When a near-interface P–H complex (P on the Si site) in Si4O5N2/Si(001) (Si side of interface 1, d = 1.0 Å) is calculated with r2SCAN (remark: one site in one model; one charge is only metastable; the same calculation in HSE06 missed its lab check), the ε(+2/0) − E_VBM, Si is -0.13 eV and the ε(+1/0) − E_VBM, Si is -0.34 eV. When interstitial Si near the interface of HfO2/SiO2 on Si(001) (2.6 Å into the amorphous SiO2 from interface 1, the upper (001) face of Si against SiO2, bonded to 2 O at charge +2, bonded to 1 O + 2 Si at charge -2) is calculated with HSE06 (remark: one site in one model; one charge is only metastable; includes a wider rearrangement of the stack; the defect moves or rebonds away from this site; this method missed its lab check), the ε(+1/0) − E_VBM, Si is -0.59 eV, the Ec − E(+1/0), Si is 1.72 eV, the defect level (+1/0) above EV of a-SiO2 is 3.18 eV, the trap depth below the conduction band of amorphous SiO2, +1/0 transition is 4.30 eV, the defect level (+1/0) above EV of a-HfO2 is 2.61 eV and the trap depth below the conduction band of amorphous HfO2, +1/0 transition is 2.95 eV. When N on Si's site near the interface of nitrided SiO2 on Si(001) (Si side of interface 1, d = 7.6 Å) is calculated with TASK (remark: one site in one model; the same calculation in HSE06 missed its lab check), the ε(+1/0) − E_VBM, Si is 0.06 eV and the ε(0/-1) − E_VBM, Si is 0.77 eV.